Computed values

## HfPtSe3Te in Cm, sheet, 2 layers
r²SCAN+D3(BJ) results
remark: doubtful: the gap is so narrow that the bands may be crossed or inverted
calculated smallest direct gap: 0.348 eV

## Ge2PN3 in P21
DFT (PBEsol) results
hole mass (harmonic mean over directions): 0.525 m_e

## Sn2CuNiPd4 in Pmmm
DFT (r2SCAN) results
energy of formation: -0.34 eV/atom

## InNiMg in Pnma, (100) surface plane, t_film = 12.8 Å
DFT (PBEsol) results
surface energy: 1.21 J/m2

## Sb2Se2S, isolated sheet
DFT (PBEsol) results
remark: doubtful
electron affinity: 4.52 eV

## Au3Sb2 in Ibam
SOGGA11 results
density of states within about 0.4 eV of the Fermi level: 0.403 states/eV per atom

## aluminum niobate in P21212, (010) surface plane, t_film = 9.9 Å
hybrid DFT (HSE06) results
ionization energy: 7.65 eV

## Zn2MoHf2 in Cmmm
DFT (PBEsol) results
density of states within about 0.4 eV of the Fermi level: 0.760 states/eV per atom

## NbV5W4 in P4/mmm, (101) surface, 12.0 Å film
DFT (r2SCAN) results
mean distance to the nearest neighbour: 2.581 Å
distance between the film's outermost nuclei: 11.21 Å
shortest distance between two atoms: 2.490 Å

## Al2Pd2Ce in Cmme, Ag(Pd) (4-fold site), substituted fraction x = 1/12
DFT (PBEsol) results
remark: doubtful
net spin moment of the cell: 3.458 μB

## InPd3Sr2Ge4 in C222, Al(Ge) (site 2 of 3), substituted fraction x = 1/12
DFT (r2SCAN) results
lattice constant a: 6.151 Å
lattice constant b: 6.185 Å
lattice constant c: 10.85 Å
mean distance from the doped site to its 4 nearest neighbours: 2.523 Å
change in volume per atom: -0.214 %

## MgLi2Cl4 in Cmmm
DFT (LDA) results
calculated widest gap near the Fermi level: 5.747 eV
calculated gap between filled and empty levels: 5.747 eV

## Cr2CaB6 in Immm, Ca(Cr)[0], 27-atom supercell
HISS results
density of states within about 0.4 eV of the Fermi level: 0.241 states/eV per atom

## YAuBi2 in P4/mmm, neutral Y-on-Bi antisite, 32-atom cell
r²SCAN+SOC results
density of states within about 0.4 eV of the Fermi level: 0.422 states/eV per atom

## BiCa2F in P21/c, (001) surface plane, t_film = 10.3 Å
DFT (PBEsol) results
surface energy: 0.34 J/m2

## MgScNi in P4/mmm, (110) surface, 9.0 Å film
TASK results
density of states within about 0.2 eV of the Fermi level: 0.569 states/eV per atom

## Al2In2PAs3 in P3m1, (11-20) surface plane, t_film = 8.2 Å
DFT (r2SCAN) results
ionization energy: 5.50 eV

## ZnAg2ScF7 in Imm2, Cu(Zn), substituted fraction x = 1/4
DFT (r2SCAN) results
lattice constant a: 7.411 Å
lattice constant b: 10.62 Å
lattice constant c: 7.791 Å
mean distance from the doped site to its 6 nearest neighbours: 2.019 Å
change in volume per atom: -0.309 %

## CaHgSn in P63mc, (10-10) surface, 8.3 Å film
hybrid DFT (HSE06) results
work function: 3.97 eV

## InGaTe, (11-20) film, about 8 Å thick, with Sc for the outermost In
v2-sregTM results
work function: 4.63 eV

## NaCNS in Pnma
HSE12s results
calculated smallest direct gap: 5.386 eV

## TiMoC, (110) film, about 8 Å thick, with V for the outermost Ti
DFT (PBEsol) results
mean distance to the nearest neighbour: 2.011 Å
height between the outermost atoms: 5.902 Å
distance from a replaced site to the nearest atom of the rest of the film: 1.939 Å

## cubic tantalum carbide, Bi(Ta), substituted fraction x = 1/27
hybrid DFT (HSE06) results
density of states within about 0.4 eV of the Fermi level: 0.213 states/eV per atom

## Fr2RbLuF6 in Fm-3m, (110) surface, 10.2 Å film
DFT (r2SCAN) results
electron affinity: 1.42 eV